First-principles data

With DFT-HSE06, we obtain for Li2ZnBr4 (P-42m) a calculated minimum direct band gap of 4.995 eV.
Calculations on KTlSeS (Ima2) (uniaxial strain ∥ [010]: +0.75%) with DFT-HSE06 yield a calculated minimum direct band gap of 2.128 eV.
With DFT-HSE06, we obtain for CdGeN2 (I-42d) (+1.6% (001) biaxial strain) a calculated minimum direct band gap of 1.955 eV.
With DFT-HSE06, we obtain for MgHg2S3 (Cc) (uniaxial strain ∥ [010]: +2.4%) a calculated minimum direct band gap of 1.545 eV, an E(ε) − E(0) of 2.331 meV atom⁻¹ and a σ (uniaxial, tension positive) of 1.263 GPa.
Calculations on wurtzite-derived Mg2SbN3 (uniaxial [001] strain of -2.4%, laterally clamped) with DFT-HSE06 yield a calculated minimum direct band gap of 2.752 eV.
Calculations on CuAl4InO8 (R3m) with DFT-HSE06 yield a calculated minimum direct band gap of 2.125 eV.
With DFT (LDA), we obtain for LiHgI3 (C2/m) a calculated minimum direct band gap of 1.495 eV.
Calculations on Ag2CdPbS2Se2 (Fmm2) (+1.2% [100]/[010] shear strain) with HSE12+SOC (remark: doubtful) yield a calculated minimum direct band gap of 0.526 eV.
Calculations on chalcopyrite CuGaTe2 (I-42d) (+1% uniaxial strain along [100]) with DFT-HSE06 yield a calculated minimum direct band gap of 1.305 eV, an E(ε) − E(0) of 0.410 meV atom⁻¹ and a σ (uniaxial, tension positive) of 0.479 GPa. As measured, unstrained CuGaTe2 (chalcopyrite, I-42d) has a band gap of 1.2 eV (300 K).
With DFT-PBEsol, we obtain for Sr4O3 (P-43m) a calculated minimum direct band gap of 0.677 eV.
With DFT-HSE06, we obtain for Rb4OBrI (I4mm) (in the K4OBrI lattice) a calculated minimum direct band gap of 1.930 eV.
Calculations on Mg3BN3 (P4/mmm) (15 GPa) with DFT-HSE06 yield a calculated minimum direct band gap of 1.535 eV.